CH3C(O)NC/Cu(111)
functional: rev-vdW-DF2
shortest C-Cu distance (adsorbate C, surface Cu): 1.96 angstrom
shortest O-Cu distance (adsorbate O, surface Cu): 2.05 angstrom
longest intra-adsorbate C-N bond length: 1.37 angstrom
internal C-C bond length of the adsorbate: 1.50 angstrom
longest intra-adsorbate C-H bond length: 1.10 angstrom
internal C-O bond length of the adsorbate: 1.26 angstrom